## HfO₂:(Ta,N) in the polar Pca2₁ phase, 12.5% cation-site Ta and 6.25% anion-site N, zero stress, single Hf₂₈Ta₄O₆₀N₄ SQS, homogeneous polarization switching via Pbcm, O ions crossing the cation planes
LDA results
remark: the same calculation in r2SCAN+rVV10 missed its lab check; real films switch at far lower fields
intrinsic coercive field from the maximum slope of the switching path, forward: 18.6 MV/cm
E_c,int from the path's maximum slope, backward direction: 19.0 MV/cm

## wurtzite GaN containing 33.3 at.% indium relative to total cations, (0001) film, +2% biaxial strain, Ga₃₂In₁₆N₄₈ SQS cell, homogeneous polarization switching via the h-BN-like structure
PBEsol results
remark: the same calculation in r2SCAN+rVV10 missed its lab check; real films switch at far lower fields
intrinsic coercive field from the maximum slope of the switching path, forward: 32.3 MV/cm
E_c,int from the path's maximum slope, backward direction: 32.7 MV/cm

## polar orthorhombic (Pca21) Hf0.5Zr0.5O2 with Gd on 3.12% of the cation sites and F on 1.56% of the anion sites, stress-free, one quasi-random Zr16Hf15GdO63F cell, uniform polarization reversal with oxygen crossing the cation planes, through Pbcm
LDA results
remark: the same calculation in r2SCAN+rVV10 missed its lab check; real films switch at far lower fields
intrinsic coercive field from the maximum slope of the switching path, forward: 16.1 MV/cm
E_c,int from the path's maximum slope, backward direction: 16.1 MV/cm

## wurtzite Ga0.75Sc0.25N with La on 2.08% of the cation sites, stress-free, one quasi-random Ga35Sc12LaN48 cell, uniform polarization reversal through the layered hexagonal structure
r2SCAN+rVV10 results
remark: this method missed its lab check; real films switch at far lower fields
intrinsic coercive field from the maximum slope of the switching path, forward: 25.9 MV/cm
E_c,int from the path's maximum slope, backward direction: 25.7 MV/cm

## HfO₂:(Y,Nb) in the polar Pca2₁ phase, on 12.5% and 12.5% of cation sites respectively, zero stress, single Hf₂₄Y₄Nb₄O₆₄ SQS, homogeneous polarization switching via the tetragonal phase
LDA results
remark: the same calculation in r2SCAN+rVV10 missed its lab check; real films switch at far lower fields
intrinsic coercive field from the maximum slope of the switching path, forward: 11.9 MV/cm
E_c,int from the path's maximum slope, backward direction: 13.6 MV/cm

## wz-AlN with Zr and compensating vacancies on 12.5% and 4.17% of the cation lattice sites, respectively, unstressed, one Al₄₀Zr₆N₄₈ SQS, uniform polarity inversion across the flat-layer hexagonal state
r²SCAN results
remark: the same calculation in r2SCAN+rVV10 missed its lab check; real films switch at far lower fields
intrinsic coercive field from the maximum slope of the switching path, forward: 21.7 MV/cm
E_c,int from the path's maximum slope, backward direction: 21.4 MV/cm

## polar orthorhombic HfO₂ (space group 29) with cation-site In at 18.8% and compensating O vacancies on 4.69% of the O sublattice, all stresses relaxed to zero, one SQS model Hf₂₆In₆O₆₁, homogeneous (not domain-wall) switching with polar and spacer layers swapped
LDA results
remark: the same calculation in r2SCAN+rVV10 missed its lab check; real films switch at far lower fields
intrinsic coercive field from the maximum slope of the switching path, forward: 8.3 MV/cm
E_c,int from the path's maximum slope, backward direction: 3.4 MV/cm

## wurtzite Al₀.₈₃Sc₀.₁₇N containing 8.33 at.% indium relative to total cations, unstressed, one Al₃₆Sc₈In₄N₄₈ SQS, uniform polarity inversion across the flat-layer hexagonal state
LDA results
remark: the same calculation in r2SCAN+rVV10 missed its lab check; real films switch at far lower fields
intrinsic coercive field from the maximum slope of the switching path, forward: 20.1 MV/cm
E_c,int from the path's maximum slope, backward direction: 19.8 MV/cm

## polar orthorhombic Hf₀.₂₅Zr₀.₇₅O₂ (space group 29) with a cation-site Ce fraction of 3.12%, zero stress, single Zr₂₄Hf₇CeO₆₄ SQS, homogeneous polarization switching via Pbcm, O ions crossing the cation planes
PBEsol results
remark: the same calculation in r2SCAN+rVV10 missed its lab check; real films switch at far lower fields
intrinsic coercive field from the maximum slope of the switching path, forward: 14.8 MV/cm
E_c,int from the path's maximum slope, backward direction: 14.8 MV/cm

## polar orthorhombic ZrO₂ (space group 29) with cation-site Sr at 3.12% and compensating O vacancies on 1.56% of the O sublattice, (111) epitaxial film, biaxial strain of -3%, alloy modelled by one Zr₃₁SrO₆₃ SQS, spatially uniform switching by oxygen transit through the metal planes, via Pbcm
r²SCAN results
remark: the same calculation in r2SCAN+rVV10 missed its lab check; real films switch at far lower fields
intrinsic coercive field from the maximum slope of the switching path, forward: 13.3 MV/cm
E_c,int from the path's maximum slope, backward direction: 16.1 MV/cm

## wurtzite Al₀.₇₅Sc₀.₂₅N containing 8.33 at.% yttrium relative to total cations, (0001) film, +2% biaxial strain, Al₃₂Sc₁₂Y₄N₄₈ SQS cell, homogeneous polarization switching via the h-BN-like structure
LDA results
remark: the same calculation in r2SCAN+rVV10 missed its lab check; real films switch at far lower fields
intrinsic coercive field from the maximum slope of the switching path, forward: 14.0 MV/cm
E_c,int from the path's maximum slope, backward direction: 12.6 MV/cm

## wurtzite AlN with 12.5% B and 12.5% Y on the cation sublattice, unstressed, one Al₃₆B₆Y₆N₄₈ SQS, uniform polarity inversion across the flat-layer hexagonal state
LDA results
remark: the same calculation in r2SCAN+rVV10 missed its lab check; real films switch at far lower fields
intrinsic coercive field from the maximum slope of the switching path, forward: 50.7 MV/cm
E_c,int from the path's maximum slope, backward direction: 42.7 MV/cm

## wurtzite GaN containing 33.3 at.% gadolinium relative to total cations, unstressed, one Ga₃₂Gd₁₆N₄₈ SQS, uniform polarity inversion across the flat-layer hexagonal state
r2SCAN+rVV10 results
remark: this method missed its lab check; real films switch at far lower fields
intrinsic coercive field from the maximum slope of the switching path, forward: 24.8 MV/cm
E_c,int from the path's maximum slope, backward direction: 26.4 MV/cm

## ZrO₂ in the polar orthorhombic Pca2_1 structure with La replacing 3.12% and Al replacing 3.12% of the cations, charge-balanced by vacancies on 1.56% of the O sites, zero stress, single Zr₃₀LaAlO₆₃ SQS, homogeneous polarization switching via Pbcm, O ions crossing the cation planes
LDA results
remark: the same calculation in r2SCAN+rVV10 missed its lab check; real films switch at far lower fields
intrinsic coercive field from the maximum slope of the switching path, forward: 15.7 MV/cm
E_c,int from the path's maximum slope, backward direction: 13.3 MV/cm

## polar orthorhombic (Pca21) Hf0.5Zr0.5O2 with Ce on 6.25% of the cation sites, (111) film at +3% biaxial strain, one quasi-random Hf15Zr15Ce2O64 cell, uniform polarization reversal through the tetragonal structure
LDA results
remark: the same calculation in r2SCAN+rVV10 missed its lab check; the tetragonal structure is no minimum here, so the path may pass by others; real films switch at far lower fields
intrinsic coercive field from the maximum slope of the switching path, forward: 7.2 MV/cm
E_c,int from the path's maximum slope, backward direction: 5.6 MV/cm

## wurtzite GaN containing 41.7 at.% scandium relative to total cations, (0001) film, +1% biaxial strain, Ga₂₈Sc₂₀N₄₈ SQS cell, homogeneous polarization switching via the h-BN-like structure
PBEsol results
remark: the same calculation in r2SCAN+rVV10 missed its lab check; real films switch at far lower fields
intrinsic coercive field from the maximum slope of the switching path, forward: 16.3 MV/cm
E_c,int from the path's maximum slope, backward direction: 16.3 MV/cm

## wurtzite AlN with Gd on 8.33% of the cation sites, (0001) film at +2% biaxial strain, one quasi-random Al44Gd4N48 cell, uniform polarization reversal through the layered hexagonal structure
LDA results
remark: the same calculation in r2SCAN+rVV10 missed its lab check; real films switch at far lower fields
intrinsic coercive field from the maximum slope of the switching path, forward: 25.4 MV/cm
E_c,int from the path's maximum slope, backward direction: 25.2 MV/cm

## Sn-doped polar orthorhombic (Pca2_1) Hf₀.₅Zr₀.₅O₂ with Sn on 6.25% of the cation sites and uncompensated vacancies on 1.56% of the O sites, zero stress, single Hf₁₅Zr₁₅Sn₂O₆₃ SQS, homogeneous polarization switching via the tetragonal phase
PBEsol results
remark: the same calculation in r2SCAN+rVV10 missed its lab check; real films switch at far lower fields
intrinsic coercive field from the maximum slope of the switching path, forward: 12.5 MV/cm
E_c,int from the path's maximum slope, backward direction: 8.7 MV/cm

## polar orthorhombic ZrO₂ (space group 29) with a cation-site Ce fraction of 6.25%, zero stress, single Zr₃₀Ce₂O₆₄ SQS, homogeneous polarization switching via Pbcm, O ions crossing the cation planes
LDA results
remark: the same calculation in r2SCAN+rVV10 missed its lab check; real films switch at far lower fields
intrinsic coercive field from the maximum slope of the switching path, forward: 13.9 MV/cm
E_c,int from the path's maximum slope, backward direction: 13.9 MV/cm

## polar orthorhombic HfO₂ (space group 29) with cation-site Mg at 3.12% and compensating O vacancies on 1.56% of the O sublattice, uniform switching with polar-spacer interchange, (111) film, ε_biax = +1%, one quasirandom Hf₃₁MgO₆₃ cell
PBEsol results
remark: the same calculation in r2SCAN+rVV10 missed its lab check; another path to the same state is lower; real films switch at far lower fields
intrinsic coercive field from the maximum slope of the switching path, forward: 14.9 MV/cm
E_c,int from the path's maximum slope, backward direction: 12.4 MV/cm

## polar orthorhombic (Pca21) HfO2, (111) film at +1% biaxial strain, uniform polarization reversal through the tetragonal structure
PBEsol results
remark: the same calculation in r2SCAN+rVV10 missed its lab check; real films switch at far lower fields
intrinsic coercive field from the maximum slope of the switching path, forward: 17.6 MV/cm
E_c,int from the path's maximum slope, backward direction: 17.7 MV/cm

## ZrO₂ in the polar orthorhombic Pca2_1 structure with Gd replacing 6.25% and Sc replacing 6.25% of the cations, charge-balanced by vacancies on 3.12% of the O sites, all stresses relaxed to zero, one SQS model Zr₂₈Gd₂Sc₂O₆₂, homogeneous (not domain-wall) switching with polar and spacer layers swapped
r²SCAN results
remark: the same calculation in r2SCAN+rVV10 missed its lab check; a more distorted form of the stress-free polar phase is lower; real films switch at far lower fields
intrinsic coercive field from the maximum slope of the switching path, forward: 4.8 MV/cm
E_c,int from the path's maximum slope, backward direction: 2.5 MV/cm

## polar orthorhombic (Pca21) Hf0.5Zr0.5O2 with Ga on 6.25% of the cation sites and compensating vacancies on 1.56% of the O sites, (001) film at -2% biaxial strain, one quasi-random Hf15Zr15Ga2O63 cell, uniform polarization reversal through the tetragonal structure
PBEsol results
remark: the same calculation in r2SCAN+rVV10 missed its lab check; real films switch at far lower fields
intrinsic coercive field from the maximum slope of the switching path, forward: 8.6 MV/cm
E_c,int from the path's maximum slope, backward direction: 5.6 MV/cm

## wurtzite GaN with Ca on 4.17% of the cation sites and Ti on 4.17% of the cation sites, stress-free, one quasi-random Ga44Ca2Ti2N48 cell, uniform polarization reversal through the layered hexagonal structure
PBEsol results
remark: the same calculation in r2SCAN+rVV10 missed its lab check; real films switch at far lower fields
intrinsic coercive field from the maximum slope of the switching path, forward: 35.7 MV/cm
E_c,int from the path's maximum slope, backward direction: 35.3 MV/cm